First-principles data

1. cubic CoSi [P2_13], randomly distributed substitutional Co on Si sites, 12.0 per 100 lattice sites, i.e. 24% of the Si sublattice, ferromagnetic initialization: r2SCAN on PBEsol geometries (remark: this functional tends to overestimate metals' moments) average local moment magnitude 0.64 Bohr magnetons, largest local magnetic moment magnitude 1.99 Bohr magnetons